Computed values

When a surface Cu atom (bonded to 9 Cu, and to Nb of the adsorbate; level with the adsorbate-free surface's top heavy atom) beside intact adsorbed NbF5 on bare Cu(111) (coverage 1.14 per nm²) is calculated with r2SCAN ΔSCF on r2SCAN+rVV10 geometries (remark: its lab check passed, but had no case like this), the Cu 2p3/2 binding energy (referenced to the Fermi level, calibrated to one measured line) is 932.71 eV, the Cu 2p3/2 BE shift from the substrate signal is -0.09 eV, the initial-state term of ΔEB(Cu 2p3/2) relative to the substrate line is -0.11 eV and the final-state relaxation term in BE(Cu 2p3/2) − BE(substrate Cu 2p3/2) is 0.02 eV.